Formula & Symmetry & System & Method & Remark & Result \\
\hline
rhombohedral Al₂As₄BGa & R3m, rhombohedral & neutral vacant aluminum site (Va(Al)) (site 1 of 2), 32-atom host supercell & PBEsol+SOC & doubtful & net spin moment of the cell 1.04 μB \\
cubic NbTiV₄ & F4̄3m, cubic & niobium-site tungsten (W(Nb)), site fraction 1/4 & r2SCAN & - & substitution energy -0.26 eV \\
cubic GaHfMgRh & F4̄3m, cubic & gallium-site zinc (Zn(Ga)), site fraction 1/8 & r²SCAN+SOC & - & substitution energy 0.28 eV \\
Pd2AgTe4 & Fd-3m & Bi substituting for Ag, 1 in 8 & HSE12s & - & density of states within about 0.4 eV of the Fermi level 0.471 states/eV per atom \\
Ti2GaC MAX phase & P63/mmc & - & MS-PBEl & - & density of states within about 0.4 eV of the Fermi level 0.362 states/eV per atom \\
rhombohedral Al₄NiRh₂ (112̄0) & R3̄m, rhombohedral & 10.3 Å thick & r²SCAN+rVV10 & - & theoretical band gap 0.00 eV \\
tetragonal CuPt₄ & I4/m, tetragonal & - & PBEsol & - & lowest optical phonon at the zone centre (negative if imaginary) 103.6 cm⁻¹ \\
YNi6Ge6 & P6/mmm & (10-11) surface, 11.5 Å film & HISS & - & theoretical band gap 0.00 eV \\
trigonal Bi₂KNa₂Rb₃ & P3m1, trigonal & bismuth-site tin (Sn(Bi)) (site 1 of 2), site fraction 1/8 & r2SCAN & - & lattice constant a 5.829 Å; lattice constant c 11.63 Å; mean distance from the doped site to its 3 nearest neighbours 3.370 Å; change in volume per atom 0.342 % \\
Ag2AlGaS4 & I-4 & - & LDA & - & volume 20.3 Å³ per atom \\
tetragonal HgSe & P4₂/mnm, tetragonal & mercury-site silver (Ag(Hg)), site fraction 1/16 & r2SCAN & doubtful & net spin moment of the cell 0.437 μB; largest spin moment on one atom 0.049 μB \\
GaNi₅Se₂ & - & neutral vacant selenium site (Va(Se)) in a sheet, 32-atom host supercell & HSE06 & doubtful & work function 5.20 eV \\
orthorhombic O₆Pd₃Zn & Cmmm, orthorhombic & neutral vacant palladium site (Va(Pd)) (4-fold site), 40-site supercell, all Δμ = 0 relative to the elemental phases & PET-OMat-S (machine-learned potential) & - & formation energy 3.09 eV \\
CsCl-type GaRh (110) & - & 6.4 Å thick & r2SCAN & - & theoretical band gap 0.00 eV \\
tetragonal CdMgS₈Zn₆ & P4̄2m, tetragonal & zinc-site bismuth (Bi(Zn)) (site 1 of 3), site fraction 1/12 & r²SCAN+rVV10 & - & substitution energy 3.62 eV \\
monoclinic Cu₆NiPt (010) & C2/m, monoclinic & 3.6 Å thick & MACE-MPA-0 (machine-learned potential) & - & surface energy 1.52 J/m² \\
ZnSiSb2 & I-42d & (110) surface, 8.5 Å film & PBEsol & - & electron affinity 4.57 eV \\
monoclinic Mg₃Ni₈Sn & Cm, monoclinic & neutral vacant nickel site (Va(Ni)) (site 3 of 4), 36-site supercell, all Δμ = 0 relative to the elemental phases & PET-OMat-S (machine-learned potential) & - & formation energy 1.10 eV \\
TiSn2S2Se4 & C2/m & sheet, 1 layer & mBEEF & - & theoretical band gap 0.36 eV \\
wurtzite GaP & P6₃mc, hexagonal & gallium-site titanium (Ti(Ga)), site fraction 1/18 & r2SCAN & - & lattice constant a 3.855 Å; lattice constant c 6.348 Å; mean distance from the doped site to its 4 nearest neighbours 2.416 Å; change in volume per atom 0.817 % \\
rhombohedral Pd₂SbSn₄ & R3̄m, rhombohedral & - & SevenNet-0 (machine-learned potential) & - & formation energy -0.33 eV per atom \\
monoclinic Br₂Nb₆Pd₃S₁₆ & Cm, monoclinic & near pair & rVV10 & doubtful: the reference from which the result counts may be unsound & interaction energy of the pair (negative for attraction) -0.242 eV \\
trigonal BeSe₃Zn₂ & P3m1, trigonal & - & HSE06 & - & volume 21.1 Å³ per atom \\
trigonal IrYZr & P31m, trigonal & neutral nitrogen interstitial defect (Nᵢ), 27-atom host supercell & HLE17 & - & density of states within about 0.4 eV of the Fermi level 0.938 states/eV per atom \\
CrF5 & Pbcm & - & r2SCAN & - & largest spin moment on one atom 0.882 μB \\
YSc5InN7 & Cm & S substituting for N (site 3 of 7), 1 in 28 & HSE06 & - & substitution energy 0.93 eV \\
cubic CRu₃Zr & Pm3̄m, cubic & zirconium-site titanium (Ti(Zr)), site fraction 1/8 & HSE06 & - & substitution energy 0.76 eV \\
AuCa₂Pd & - & (110)-cut slab, thickness of about 10 Å, with substitution of the outermost Ca by Sc & optB88-vdW & - & work function 3.70 eV \\
tetragonal NSc₂Sn₂Ti₂ & I4/mmm, tetragonal & - & MACE-MPA-0 (machine-learned potential) & - & bulk modulus 68 GPa \\
monoclinic CNNbTi & C2/m, monoclinic & titanium-site manganese (Mn(Ti)) (next to 5 C and 1 N), site fraction 1/12 & r2SCAN & - & lattice constant a 9.765 Å; lattice constant b 4.362 Å; lattice constant c 8.770 Å; mean distance from the doped site to its 6 nearest neighbours 2.198 Å; change in volume per atom -0.043 % \\
Fe2PtAu & P4/mmm & - & LDA & - & density of states within about 0.2 eV of the Fermi level 0.778 states/eV per atom; mean Fermi velocity 3.738 10⁵ m/s; spin polarisation near the Fermi level -56.26 %; largest spin moment on one atom 2.834 μB \\
tetragonal As₂BaNiV (100) & I4̄m2, tetragonal & 4.0 Å thick & HSE06 & - & electron affinity 3.79 eV \\